KAg2SbS4 in I-42m, no. 121 / r²SCAN / computed least direct gap: 1.55 eV